Calculated properties

According to r²SCAN, Zr2CuAl2 (space group C2/m, no. 12) has a width of hyperbolic range of 0.00 eV and a mean interband ε2 from 800 to 2500 nm of 37.
According to r²SCAN, LaIrAuSn2 (space group P4/nmm, no. 129) has a width of hyperbolic range of 0.00 eV and a mean interband ε2 from 800 to 2500 nm of 28.
At the r²SCAN level, Sc2MoMn (space group P4mm, no. 99) shows a width of hyperbolic range of 0.00 eV and a mean interband ε2 from 800 to 2500 nm of 43.
At the r²SCAN level, TiMoN2 (space group P4/mmm, no. 123) shows a width of hyperbolic range of 0.00 eV and a mean interband ε2 from 800 to 2500 nm of 58.
According to r²SCAN, TaV4W5 (space group P4/mmm, no. 123) has a width of hyperbolic range of 0.00 eV and a mean interband ε2 from 800 to 2500 nm of 26.
According to r²SCAN, Hf3B2Bi (space group P63/mmc) has a width of hyperbolic range of 0.00 eV and a mean interband ε2 from 800 to 2500 nm of 32.
At the r²SCAN level, CaCu5-type SrCu5 shows a width of hyperbolic range of 0.00 eV and a mean interband ε2 from 800 to 2500 nm of 29.
According to r²SCAN, Ba2Ir3PtSn4 (space group P-4m2, no. 115) has a width of hyperbolic range of 0.00 eV and a mean interband ε2 from 800 to 2500 nm of 36.
At the r²SCAN level, Pt3Zn2Al (space group P-3m1, no. 164) shows a width of hyperbolic range of 0.00 eV and a mean interband ε2 from 800 to 2500 nm of 10.
At the r²SCAN level, Sr2Ca2In2N (space group I41/amd, no. 141) shows a width of hyperbolic range of 0.18 eV and a mean interband ε2 from 800 to 2500 nm of 11.
According to r²SCAN, Y6Ni2Al (space group Immm, no. 71) has a width of hyperbolic range of 0.00 eV and a mean interband ε2 from 800 to 2500 nm of 38.
According to r²SCAN, Li2Tl (space group Cmcm, no. 63) has a width of hyperbolic range of 0.00 eV and a mean interband ε2 from 800 to 2500 nm of 22.
According to r²SCAN, Sr2RhIrGa4 (space group Amm2, no. 38) has a width of hyperbolic range of 0.00 eV and a mean interband ε2 from 800 to 2500 nm of 30.
At the r²SCAN level, Sc5O7 (space group C2/m, no. 12) shows a width of hyperbolic range of 0.26 eV and a mean interband ε2 from 800 to 2500 nm of 4.3.
According to r²SCAN, Sc2Pt2Sn (space group P4/mbm, no. 127) has a width of hyperbolic range of 0.00 eV and a mean interband ε2 from 800 to 2500 nm of 39.
According to r²SCAN, Mg2HfZr3N6 (space group C2/m, no. 12) has a width of hyperbolic range of 0.00 eV and a mean interband ε2 from 800 to 2500 nm of 2.1.